Computed values

When ordered Ge1.5Si1.5N4 (space group C2, No. 5) (under uniaxial strain of +3.6% in the [100] direction) is calculated with PET-OMat-S (machine-learned potential), the energy relative to the unstrained structure is 14.34 meV atom⁻¹ and the uniaxial stress (tension positive) is 11.96 GPa.